Calculated properties

Within DFT (r2SCAN), a neutral Ir vacancy in Nb7Ir6 (space group R-3m) (52-atom cell) is found to have a N(E) within ~0.4 eV of EF of 0.813 states/eV per atom.
Within r2SCAN+rVV10, Ti2Pt2SeS3Te4 (space group P1) is found to have a formation energy per atom of -0.82 eV atom⁻¹.
The (100) surface of LaZn3Si (space group I4mm) (8.3 Å film) was studied in DFT (r2SCAN), where its calculated bandgap equals 0.00 eV.
Within DFT (PBEsol), SnSi5C6 (space group R3) is found to have a bulk modulus of 204 GPa.
Cl substituting for S (site 3 of 4) in TaReS4 (space group P-1) (1 in 24) was studied in SevenNet-l3i5 (machine-learned potential) (remark: doubtful: it includes the strain energy of another functional's geometry), where its substitution energy E_sub equals -0.28 eV.
ordered MoP1.5As0.5 (space group Cm) was studied in DFT-LDA (remark: doubtful: it includes the strain energy of another functional's geometry), where its formation energy per atom equals -0.52 eV atom⁻¹.
a WCoPt(0 1 0) slab (space group Imm2) (9.2 Å film) was studied in hybrid DFT (HSE06) (remark: doubtful), where its vacuum work function equals 4.91 eV.
An iron-on-lithium substitution (FeLi) in ilmenite-type LiNbO3 (space group R-3) (1 in 8) was studied in WC, where its net spin magnetic moment per cell equals 3 μB and its largest on-site spin moment equals 3.281 μB.
Within WC, an ordered Zr0.5Ti0.5Si2(0 1 0) slab (space group P-1) (5.0 Å film) (remark: doubtful: it includes the strain energy of another functional's geometry) is found to have a surface energy per unit area of 1.77 J m⁻².
a RaCd2Sb2(11-20) slab (space group P-3m1) (12.0 Å film) was studied in HISS+SOC, where its VBM depth below vacuum equals 3.96 eV.
The (010) surface of In3GaP3Sb (space group Amm2) (20.9 Å film) was studied in HISS, where its calculated direct band gap equals 1.014 eV.
ordered Cs0.5Na0.5Mg0.25Cd0.75Sb (space group Cm) was studied in DFT (PBEsol), where its atomic volume equals 31.7 A^3/atom.